Calculated properties

* molybdenum tetraphosphide (MoP4) [C2/m]: PBEsol heat of formation -0.36 eV per atom
* MgLu3Y2 [P4/mmm], on the lattice of MgLa3Y2: PBEsol DOS within ~0.2 eV of EF 1.581 states/eV per atom
* ZrNb2CN2 [Imm2]: PET-OMat-S (machine-learned potential) volume per atom 11.6 Å3/atom
* FeAuF6 [R-3]: r²SCAN (remark: doubtful: two programs disagree under PBEsol) length of lattice vector a 5.180 angstrom